Computed values

orthorhombic B₆C₃Nb₇ [Cmmm, orthorhombic] by r2SCAN meta-GGA → avg. Bader vol. (Nb) 11.6 Å3, avg. Bader vol. (B) 8.8 Å3, avg. Bader vol. (C) 11.6 Å3
cubic BaPPd [P2₁3, cubic] by r2SCAN meta-GGA → avg. Bader vol. (Ba) 26.4 Å3, avg. Bader vol. (Pd) 22.8 Å3, avg. Bader vol. (P) 22.7 Å3
orthorhombic Cl₃CuRb₂ [Pnma, orthorhombic] by r2SCAN+rVV10 → avg. Bader vol. (Rb) 26.7 Å3, avg. Bader vol. (Cu) 15.2 Å3, avg. Bader vol. (Cl) 31.9 Å3
monoclinic CrCuHfS₄ [Cm, monoclinic] by r2SCAN meta-GGA → avg. Bader vol. (Cu) 14.2 Å3, avg. Bader vol. (Cr) 9.8 Å3, avg. Bader vol. (Hf) 12.0 Å3, avg. Bader vol. (S) 25.2 Å3
hexagonal As₄Pd₆Y [P6̄m2, hexagonal] by r2SCAN meta-GGA → avg. Bader vol. (Y) 15.5 Å3, avg. Bader vol. (Pd) 16.9 Å3, avg. Bader vol. (As) 17.3 Å3
orthorhombic Br₅CaIn₂Tl [Cmc2₁, orthorhombic] by r2SCAN+rVV10 → avg. Bader vol. (Tl) 34.7 Å3, avg. Bader vol. (Ca) 13.7 Å3, avg. Bader vol. (In) 31.7 Å3, avg. Bader vol. (Br) 40.0 Å3
monoclinic Au₂Ba₆O [P2₁/c, monoclinic] by r2SCAN meta-GGA → avg. Bader vol. (Ba) 38.6 Å3, avg. Bader vol. (Au) 49.8 Å3, avg. Bader vol. (O) 17.6 Å3
monoclinic O₃Y₂ [P2₁/m, monoclinic] by r2SCAN meta-GGA → avg. Bader vol. (Y) 12.5 Å3, avg. Bader vol. (O) 15.0 Å3
tetragonal Br₆SeTl₂ [I4/m, tetragonal] by r2SCAN+rVV10 → avg. Bader vol. (Tl) 31.1 Å3, avg. Bader vol. (Se) 15.5 Å3, avg. Bader vol. (Br) 32.5 Å3
Bi3SnS6 [P21/m] by r2SCAN+rVV10 → avg. Bader vol. (Bi) 22.3 Å3, avg. Bader vol. (Sn) 20.9 Å3, avg. Bader vol. (S) 28.3 Å3
Sb3SeBr7 [P3m1] by r2SCAN+rVV10 → avg. Bader vol. (Sb) 21.0 Å3, avg. Bader vol. (Se) 33.6 Å3, avg. Bader vol. (Br) 36.7 Å3
Ti6O [P-31m] by r2SCAN meta-GGA → avg. Bader vol. (Ti) 16.1 Å3, avg. Bader vol. (O) 9.7 Å3
KCaSbS4 [P21/m] by r2SCAN+rVV10 → avg. Bader vol. (K) 21.6 Å3, avg. Bader vol. (Ca) 14.1 Å3, avg. Bader vol. (Sb) 17.8 Å3, avg. Bader vol. (S) 34.3 Å3
BaPdSb2 [Cmcm] by r2SCAN+rVV10 → avg. Bader vol. (Ba) 27.5 Å3, avg. Bader vol. (Pd) 22.1 Å3, avg. Bader vol. (Sb) 31.1 Å3
orthorhombic Ni₈PSr₂ [Amm2, orthorhombic] by r2SCAN meta-GGA → avg. Bader vol. (Sr) 16.0 Å3, avg. Bader vol. (Ni) 14.0 Å3, avg. Bader vol. (P) 16.8 Å3
RbK2Gd(AsO4)2 [P-3m1] by r2SCAN meta-GGA → avg. Bader vol. (Rb) 26.3 Å3, avg. Bader vol. (K) 18.8 Å3, avg. Bader vol. (Gd) 14.4 Å3, avg. Bader vol. (As) 7.9 Å3, avg. Bader vol. (O) 17.2 Å3
ErNiAl4 [Cmcm] by r2SCAN meta-GGA → avg. Bader vol. (Er) 16.3 Å3, avg. Bader vol. (Ni) 27.6 Å3, avg. Bader vol. (Al) 14.2 Å3
monoclinic AsP₂Sc₆Se₃ [C2/m, monoclinic] by r2SCAN meta-GGA → avg. Bader vol. (Sc) 11.0 Å3, avg. Bader vol. (As) 29.2 Å3, avg. Bader vol. (P) 27.7 Å3, avg. Bader vol. (Se) 29.4 Å3
trigonal Cd₂Cl₉K₃Mg [P3̄m1, trigonal] by r2SCAN+rVV10 → avg. Bader vol. (K) 23.7 Å3, avg. Bader vol. (Mg) 5.4 Å3, avg. Bader vol. (Cd) 14.9 Å3, avg. Bader vol. (Cl) 32.0 Å3
hexagonal IrMg₄RuSn₂ [P6̄m2, hexagonal] by r2SCAN meta-GGA → avg. Bader vol. (Mg) 6.7 Å3, avg. Bader vol. (Ru) 36.0 Å3, avg. Bader vol. (Ir) 37.6 Å3, avg. Bader vol. (Sn) 26.7 Å3
tetragonal AlAuY₂ [P4/mmm, tetragonal] by r2SCAN meta-GGA → avg. Bader vol. (Y) 16.7 Å3, avg. Bader vol. (Au) 30.4 Å3, avg. Bader vol. (Al) 30.1 Å3
Zr2TiNi4As4 [Pm] by r2SCAN meta-GGA → avg. Bader vol. (Zr) 13.4 Å3, avg. Bader vol. (Ti) 10.3 Å3, avg. Bader vol. (Ni) 12.9 Å3, avg. Bader vol. (As) 20.4 Å3
orthorhombic perovskite MgO₃Ti [Pnma, orthorhombic] by r2SCAN meta-GGA → avg. Bader vol. (Mg) 4.9 Å3, avg. Bader vol. (Ti) 6.7 Å3, avg. Bader vol. (O) 12.5 Å3
orthorhombic Sc₂Sn [Pnma, orthorhombic] by r2SCAN meta-GGA → avg. Bader vol. (Sc) 15.0 Å3, avg. Bader vol. (Sn) 38.9 Å3